Q: What does rev-vdW-DF2 give for the SiF₂I(a) → SiF₂(a) + I(a) step on the C49-TiSi₂(021) slab terminated by Si (bulk cell with a < c < b) (remark: the surface itself rearranges; an earlier saddle may be higher)?
A: The transition-state Si–I bond length for the bond being broken is 3.68 Å, the magnitude of the imaginary frequency at the transition state in the rigid-slab approximation is 70 1/cm, the Q_ads^TS (Bader, net) is -0.61 e and the zero-point energy correction to the forward activation energy is -0.02 eV.

Task: estimate the rev-vdW-DF2 result for the reaction SiI3N(CH3)2* → SiI2N(CH3)2* + I* on Si-terminated hexagonal MoSi2(10-11) (remark: the surface itself rearranges).
Answer: transition-state Si–I bond length for the bond being broken 2.87 Å, magnitude of the imaginary frequency at the transition state in the rigid-slab approximation 28 1/cm, Q_ads^TS (Bader, net) -0.18 e and zero-point energy correction to the forward activation energy -0.03 eV